Calculated properties

- amorphous Ga2O3, Ga atom (neighbours O at 1.87, 1.92, 1.92 and 1.92 Å; nearest metal Ga at 2.77 Å; 1.81 Å from the defect) at an O vacancy (charge +1; the missing O was bonded to 3 Ga; nearest metals Ga at 1.5 Å, Ga at 1.8 Å, Ga at 2.3 Å, Ga at 3.2 Å and Ga at 3.3 Å): LAK on r2SCAN geometries (remark: not checked against measurements; a learned potential made the glass; the isotropic part lacks core polarization; this form is never the stable one in HSE06) ⁶⁹Ga isotropic hyperfine coupling constant 722 MHz, smallest-magnitude ⁶⁹Ga A-tensor principal value 668 MHz, principal ⁶⁹Ga HFCC (middle in magnitude) 672 MHz, gallium-69 principal hyperfine parameter A of largest magnitude 825 MHz
- InGaZnO4 in a low-density amorphous state at 5.53 g/cm³, Ga atom (neighbours O at 1.84, 1.86, 1.90 and 1.92 Å; nearest metal In at 3.04 Å; 5.0 Å from the defect) at an O vacancy (charge +1; the missing O was bonded to 1 In, 1 Ga and 1 Zn; nearest metals In at 2.3 Å, Zn at 2.3 Å, Ga at 2.6 Å, Zn at 3.2 Å and Zn at 3.4 Å): LAK on r2SCAN geometries (remark: not checked against measurements; a learned potential made the glass; it may ionize in a larger cell; the isotropic part lacks core polarization) ⁶⁹Ga isotropic hyperfine coupling constant 67.0 MHz, smallest-magnitude ⁶⁹Ga A-tensor principal value 65.0 MHz, principal ⁶⁹Ga HFCC (middle in magnitude) 65.4 MHz, gallium-69 principal hyperfine parameter A of largest magnitude 70.6 MHz
- amorphous In-Ga mixed oxide with a molar In-to-Ga ratio of 1:5, Ga atom (neighbours O at 1.91, 1.92, 1.94, 1.96 and 1.97 Å; nearest metal Ga at 3.15 Å; 4.36 Å from the defect) at an O vacancy (charge +1; the missing O was bonded to 4 Ga; nearest metals Ga at 1.9 Å, Ga at 2.2 Å, Ga at 2.3 Å, Ga at 2.4 Å and Ga at 3.5 Å): HSE06 on r2SCAN geometries (remark: not checked against measurements; a learned potential made the glass; it may ionize in a larger cell; this method's Ga and In couplings were 30 to 70% too small in two measured radicals; the isotropic part lacks core polarization; this form is never the stable one in HSE06) ⁶⁹Ga isotropic hyperfine coupling constant 158 MHz, smallest-magnitude ⁶⁹Ga A-tensor principal value 155 MHz, principal ⁶⁹Ga HFCC (middle in magnitude) 156 MHz, gallium-69 principal hyperfine parameter A of largest magnitude 164 MHz
- amorphous Ga-Zn mixed oxide with a molar Ga-to-Zn ratio of 2:1, Ga atom (neighbours O at 1.85, 1.88, 1.89 and 1.96 Å; H at 1.88 and 2.13 Å; nearest metal Ga at 2.98 Å; 1.88 Å from the defect) at an O vacancy holding two H (charge +1; as two H on metals; the missing O was bonded to 2 Ga and 1 Zn; nearest metals Zn at 1.8 Å, Ga at 1.9 Å, Ga at 2.2 Å, Ga at 3.0 Å and Ga at 3.3 Å): LAK on r2SCAN geometries (remark: a learned potential made the glass; the structure isn't a minimum in HSE06; the isotropic part lacks core polarization; this form is never the stable one in HSE06) ⁶⁹Ga isotropic hyperfine coupling constant -47.3 MHz, smallest-magnitude ⁶⁹Ga A-tensor principal value -31.1 MHz, principal ⁶⁹Ga HFCC (middle in magnitude) -55.2 MHz, gallium-69 principal hyperfine parameter A of largest magnitude -55.4 MHz
- amorphous Ga-Zn mixed oxide with a molar Ga-to-Zn ratio of 5:1, Ga atom (neighbours O at 1.81, 1.85, 1.91 and 1.98 Å; nearest metal Zn at 2.95 Å; 2.09 Å from the defect) at an O vacancy (charge +1; the missing O was bonded to 2 Ga and 1 Zn; nearest metals Ga at 1.8 Å, Ga at 2.1 Å, Zn at 2.4 Å, Ga at 2.8 Å and Ga at 3.2 Å): r2SCAN (remark: not checked against measurements; a learned potential made the glass; this method's Ga and In couplings were 30 to 70% too small in two measured radicals; the isotropic part lacks core polarization; this form is never the stable one in HSE06) ⁶⁹Ga isotropic hyperfine coupling constant 173 MHz, smallest-magnitude ⁶⁹Ga A-tensor principal value 167 MHz, principal ⁶⁹Ga HFCC (middle in magnitude) 168 MHz, gallium-69 principal hyperfine parameter A of largest magnitude 184 MHz
- amorphous Ga-Zn mixed oxide with a molar Ga-to-Zn ratio of 1:1, Ga atom (neighbours O at 1.81, 1.83, 1.85 and 1.92 Å; nearest metal Zn at 2.78 Å; 3.01 Å from the defect) at interstitial H (charge 0; as H on metal; nearest metals Zn at 1.7 Å, Zn at 2.0 Å, Ga at 3.0 Å, Ga at 3.1 Å and Ga at 3.1 Å): r2SCAN (remark: a learned potential made the glass; this method's Ga and In couplings were 30 to 70% too small in two measured radicals; the isotropic part lacks core polarization; this form is never the stable one in HSE06) ⁶⁹Ga isotropic hyperfine coupling constant -26.5 MHz, smallest-magnitude ⁶⁹Ga A-tensor principal value -24.5 MHz, principal ⁶⁹Ga HFCC (middle in magnitude) -26.6 MHz, gallium-69 principal hyperfine parameter A of largest magnitude -28.3 MHz
- amorphous In-Ga-Zn oxide (In:Ga:Zn = 1:4:1), Ga atom (neighbours O at 1.84, 1.85, 1.89 and 1.95 Å; nearest metal Zn at 3.09 Å; 2.03 Å from the defect) at an O vacancy (charge +1; the missing O was bonded to 3 Ga; nearest metals Ga at 1.8 Å, Ga at 2.0 Å, Ga at 2.2 Å, Ga at 3.1 Å and Zn at 3.1 Å): HSE06 on r2SCAN geometries (remark: not checked against measurements; a learned potential made the glass; it may ionize in a larger cell; this method's Ga and In couplings were 30 to 70% too small in two measured radicals; the isotropic part lacks core polarization; this form is never the stable one in HSE06) ⁶⁹Ga isotropic hyperfine coupling constant 147 MHz, smallest-magnitude ⁶⁹Ga A-tensor principal value 141 MHz, principal ⁶⁹Ga HFCC (middle in magnitude) 142 MHz, gallium-69 principal hyperfine parameter A of largest magnitude 157 MHz